{"compound": "dissociation of adsorbed CH3C(CH2)(CH3)NH2 into adsorbed CH3C(CH2)2NH2 and H on Pt(111)", "method": "optB88-vdW//rev-vdW-DF2", "remark": "the same calculation in rev-vdW-DF2 missed its lab check", "transition-state energy relative to the adsorbed reactant [eV]": 0.81}
{"compound": "corundum (Al2O3)", "system": "C-C pair (C_Al–C_Al), defect charge +4, local symmetry Ci", "method": "HSE06 at r²SCAN's lattice", "2nd shortest C–O bond length at the defect [Å]": 1.258, "d_min(C–O) at the defect [Å]": 1.258}
{"compound": "a C dangling bond (backed by three Si, a C adatom over a second-layer C) with added F near the interface of SiO2 on the polar faces of 4H-SiC (model 2)", "system": "0.4 Å into the amorphous SiO2 from interface 1, the Si face, (0001), of 4H-SiC against SiO2", "method": "r²SCAN", "remark": "one site in one model; the site was built around H, so may be tight; a lower structure may be missing; not checked against measurements", "passivation energy (negative if exothermic) relative to molecular F2, for EF at the 4H-SiC mid-gap [eV]": -3.19, "ΔEr of passivation by HF releasing 1/2 H2 (ΔEr < 0 exothermic), EF = midgap of 4H-SiC [eV]": -0.38}
{"compound": "amorphous In-Ga oxide (In:Ga = 1:2)", "system": "O atom (bonded to 1 In and 2 Ga; 3.63 Å from the defect) at an O vacancy holding two H (charge +2; as one H on metal and a hydroxyl; the missing O was bonded to 3 Ga; nearest metals Ga at 1.8 Å, Ga at 2.3 Å, Ga at 2.7 Å, Ga at 3.0 Å and Ga at 3.0 Å)", "method": "r²SCAN", "remark": "not checked against measurements; a learned potential made the glass; without the cell's charged background, about 0.2 eV higher per unit of positive charge; with the core hole its sign may differ", "initial-state contribution to the O 1s binding energy shift from the average over O atoms in the defect-free film [eV]": 0.21, "initial-state O 1s core-level shift (CLS) from the same atom's binding energy in the pristine structure [eV]": 0.01}
{"compound": "amorphous In-Ga-Zn oxide (In:Ga:Zn = 1:1:4)", "system": "O atom (neighbours Ga at 1.86 Å (which has 4 O), Zn at 1.93 Å (4 O), In at 2.13 Å (3 O); 2.64 Å from the defect) at an O vacancy (charge 0; the missing O was bonded to 1 In and 2 Zn; nearest metals Zn at 1.6 Å, Zn at 1.7 Å, In at 1.8 Å, Zn at 2.8 Å and In at 3.0 Å), 1 eV broadening, energy scale calibrated to ZnO's measured peak", "method": "LAK with a full core hole on r²SCAN geometries", "remark": "such values missed their lab check; a learned potential made the glass", "O K-edge onset energy (σ = 0.25 Mb) [eV]": 531.77, "centroid energy of the O K-edge absorption spectrum between 528 and 548 eV [eV]": 538.30, "E_peak (O K-edge XAS, peak 1 of 2) [eV]": 535.3, "photon energy of O K-edge absorption peak 2 of 2 [eV]": 543.3}
{"compound": "SiH2I2* dissociating to SiH2I* + I* on Co/Si-terminated CoSi(100) at 3.2 Me-amd/nm²", "system": "1.56 nm² cell, Me-amd: N,N'-dimethylacetamidinate", "method": "rev-vdW-DF2", "remark": "this method missed its lab check on clean surfaces' barriers; the layer has a lower arrangement that the search missed; the saddle has no imaginary mode on a rigid slab; the saddle is mainly another motion than the bond's breaking; it binds differently on the clean surface; the clean surface's cell may differ in width", "TS energy shift, covered minus clean surface, gas-referenced [eV]": 2.21}
{"compound": "aqueous cleavage of the Si-Si bond of SiF3-SiH2CH3 (a cluster model of carbon-doped silicon) by F⁻", "system": "microsolvated by 3 extra waters, 1 mol/L etchant, associative route", "method": "ωB97M-V/C-PCM//B3LYP-D4", "remark": "this method missed its lab check", "Gibbs free energy of activation ΔG‡ at 25 °C for the greatest climb from the reactants or any previously reached minimum [kJ/mol]": 94.2, "log10 of the Eyring rate constant per bond (s⁻¹) at 25 °C and 1 M etchant": -3.7}
{"compound": "anatase (TiO2)", "system": "Y-Y pair (Y_Ti–Y_Ti), charge -1, spin 1/2, about C1 symmetry, nucleus: O with 2 Ti at 2.05 to 2.25 Å and 1 Y at 2.37 Å, with the most spin", "method": "r²SCAN on HSE06 geometries", "remark": "in a test radical the isotropic part was over 25% off the all-electron value", "¹⁷O isotropic hyperfine coupling constant [MHz]": -98.3, "electron–nuclear dipolar coupling constant T for ¹⁷O (A∥ = A_iso + 2T) [MHz]": -126}